DFT results

Li$_2$BaCrO$_4$ (#121), spins parallel
functional: HSE
maximum local spin moment: 1.866 μB

SrSb$_2$Co$_2$O$_7$ (#5)
functional: PBE+U
maximum local spin moment: 2.930 μB

M-type GdTaO$_4$ (#15)
functional: TASK
maximum local spin moment: 6.749 μB

Y2CoCrO6 (R-3)
functional: r²SCAN
maximum local spin moment: 2.908 μB